First-principles data

Task: estimate the DFT-PBEsol result for hexagonal CuGePa (P6_3/mmc).
Answer: calculated bandgap energy 0.00 eV

Task: estimate the GW (G0W0 from r2SCAN) result for orthorhombic As4Ca3 (Fdd2).
Answer: calculated bandgap energy 1.22 eV

Q: What does DFT-HSE06 give for tetragonal AsB2P (I-42d)?
A: The calculated bandgap energy is 1.86 eV.

Task: estimate the DFT-r2SCAN result for tetragonal Be2LaRh2 (I4/mmm) (NM calculation).
Answer: calculated bandgap energy 0.00 eV

Task: estimate the DFT-HSE06 result for tetragonal AgBr2Cs (P4/nmm).
Answer: calculated bandgap energy 3.14 eV

Task: estimate the DFT-HSE06 result for triclinic BeH6Mg2 (P-1).
Answer: calculated bandgap energy 4.26 eV

Q: What does DFT-HSE06 give for Li2(OH)Cl (Pmma)?
A: The calculated bandgap energy is 6.93 eV.

Q: What does DFT-r2SCAN give for orthorhombic BiNa5O8U (Pmmm)?
A: The calculated bandgap energy is 2.13 eV.